DFT results

Crystal  System  Method  Remark  E_removal (neutral SiF to infinite separation, unrelaxed) [eV]
Si(100)-(2×1), with one H on each dimer atom, then modified (H replaced by F: 6.8 per nm²)  recoil ejection of SiF from the surface, kick along the outward normal to the group SiF as a whole, which has 3 Si-Si bonds to the surface and whose Si lies 1.51 Å below the highest atom, 1.18 nm² cell at 0 K  PBEsol on r²SCAN geometries  the same calculation in r2SCAN missed its lab check on differences between elements' cohesive energies  6.13